According to RPBE, diffusion of the Si self-interstitial along the (101) twin boundary in MnP-type NiSi (remark: not checked against measurements) has an energy barrier to migration along [-101] of 0.19 eV. At the DFT-HSE06 level, interstitial Na (Na_i) diffusion in Si2N2O (disilicon dinitride oxide) (Cmc21, #36) (path: the lowest for long-range travel along one line, charge +1) (remark: not checked against measurements) shows a migration energy of 0.50 eV, a migration volume ΔVm = ∂Em/∂P of 3.6 Å³, a ∂Em/∂ε_biax in the (001) plane, tensile strain positive of -45 meV/% and a strain coefficient of the migration energy under uniaxial tension along [100] of 19 meV/%. According to RPBE, Ni migration by the vacancy mechanism in Rh (Fm-3m) (path: the lowest for long-range travel, on Rh's site, paired with a vacancy of Rh) has a migration energy of 1.49 eV. At the DFT-r2SCAN level, Zr migration by the interstitial mechanism in hexagonal La2O3 (P-3m1) (path: the lowest for long-range travel within one plane, charge +4) (remark: not checked against measurements) shows a migration energy of 1.25 eV, a migration volume ΔVm = ∂Em/∂P of 5.8 Å³, a ∂Em/∂ε_biax in the (001) plane, tensile strain positive of -62 meV/%, a lower limit over orientations of the slope of hopping barrier versus tensile strain, uniaxial loading along [100] of -47 meV/% and a highest change in migration barrier per unit tensile strain over all orientations, uniaxial stress along [100] of 12 meV/%.